Task: estimate the PBEsol result for hexagonal Au2Sn3In [P-6m2].
Answer: bulk modulus 59 GPa